Computed values

PBE+D3(BJ) predicts that a two-dimensional structure of TiVS4 (#10) (2-layer-thick film) (remark: doubtful) has a spin polarisation near the Fermi level of 25.84 % and a largest local spin magnetic moment μ_spin of 0.423 μ_B.

PBEsol gives the (110) face of fct FePt (11.4 Å thick film) (remark: doubtful) a spin polarisation near the Fermi level of -59.77 %.

PBE gives the (11-20) face of CoAg (#187) (9.5 Å thick film) a spin polarisation near the Fermi level of -76.66 % and a largest local spin magnetic moment μ_spin of 1.860 μ_B.

PBEsol gives a (111)-cut slab of Ni3Fe (film thickness ~8 Å) (remark: doubtful) a spin polarisation near the Fermi level of -69.21 %.

PBE predicts that a (111) film of Fe (about 8 Å thick, with Mn for the outermost Fe) has a spin polarisation near the Fermi level of -21.63 % and a largest local spin magnetic moment μ_spin of 3.901 μ_B.

PBE gives NiO (Fm-3m) (remark: not the ground state) a spin polarisation near the Fermi level of 8.39 % and a largest local spin magnetic moment μ_spin of 1.450 μ_B. Measurements on it find an ordered moment of 2 μB (for Ni, bulk).

PBEsol predicts that a gallium dopant on an iron site (GaFe) in L21 Co2FeAl (1 out of 8) (remark: doubtful: the average over energy may be far from the value at the Fermi level itself, and can even change the other way) has a spin polarisation near the Fermi level of 3.07 %.

LDA predicts that the (10-10) face of NiAs-type CrSb (10.4 Å thick film) (remark: doubtful: a reported test of magnetic order or of stability may not show what is said of it) has a spin polarisation near the Fermi level of 43.12 %.